Task: estimate the PBEsol result for arsenic on the carbon site (As_C) in In2CTe (R3m, #160) (1 in every 7 substituted) (remark: doubtful: it includes the strain energy of another functional's geometry).
Answer: substitution energy -2.69 eV

Task: estimate the PBEsol+D3 result for orthorhombic MgSiN2 (Pna2_1, #33) (remark: doubtful: it includes the strain energy of another functional's geometry).
Answer: formation energy -1.34 eV/atom

Task: estimate the PBEsol result for oxygen on the nitrogen site (O_N) (site 4 of 4) in ScInN2 (P2/m, #10) (1 in every 12 substituted).
Answer: lattice constant a 5.586 Å, lattice constant b 3.232 Å, lattice constant c 7.916 Å, mean distance from the doped site to its 6 nearest neighbours 2.319 Å and change in volume per atom 0.252 %

Task: estimate the revTPSS result for Cs4Te5Se (Cm, #8).
Answer: mean electron effective mass 0.42 m_e

Q: What does PBEsol give for ScAg2Al(110) surface (Fm-3m, #225) (slab thickness = 9.2 Å)?
A: The work function is 4.07 eV.

Q: What does PBE+D3(BJ) give for In2SeS (P6_3mc, #186)?
A: The lattice constant a is 3.944 Å, the lattice constant c is 16.42 Å, the density is 5.113 g/cm³, the mean distance to the nearest neighbour is 2.592 Å and the mean spacing of the layers is 8.212 Å.

Task: estimate the PBEsol result for a neutral Pt-on-Se antisite in PtSeTe (P3m1) (27-atom cell).
Answer: mean outward shift of the defect site's first shell of neighbours -0.013 Å and largest shift of a host atom 0.249 Å

Task: estimate the r2SCAN result for Bi substituting for Nb in HfNbCN (R3m) (1 in 7) (remark: doubtful: it includes the strain energy of another functional's geometry).
Answer: substitution energy 6.07 eV

Task: estimate the PBE result for Fe2CoNi2 (Imm2).
Answer: mean distance from Co to its 12 nearest neighbours 2.508 Å

Q: What does r2SCAN give for lutetium on the scandium site (Lu_Sc) in ScSn3 (P6_3/mmc, #194) (doped with 16.7% lutetium)?
A: The lattice constant a is 6.307 Å, the lattice constant c is 5.757 Å, the mean distance from the doped site to its 12 nearest neighbours is 3.301 Å and the change in volume per atom is 0.668 %.

Task: estimate the PBE0@PBE result for In2GaAl2As5 (Cm, #8).
Answer: calculated widest gap near the Fermi level 1.514 eV and calculated gap between filled and empty levels 1.514 eV

Q: What does PBE give for Nb2AsP(010) surface (Imm2, #44) (slab thickness = 6.8 Å)?
A: The density of states within about 0.2 eV of the Fermi level is 0.568 states/eV per atom.

Q: What does PET-OMAD-S (machine-learned potential) give for HfZrN2 (P-6m2, #187)?
A: The volume is 11.5 Å³/atom.

Task: estimate the PBE result for S substituting for N (site 1 of 2) in β-Si3N4 (P63/m) (1 in 16).
Answer: net spin moment of the cell 0.999 μB and largest spin moment on one atom 0.095 μB

Task: estimate the SevenNet-0 (machine-learned potential) result for WMoSi4 (C2/m, #12).
Answer: bulk modulus 213 GPa

Task: estimate the PET-MAD-S 1.6 (machine-learned potential) result for K4SbP2 (Cmcm, #63).
Answer: transverse speed of sound in a polycrystal 2.199 km/s and elastic Debye temperature 226.8 K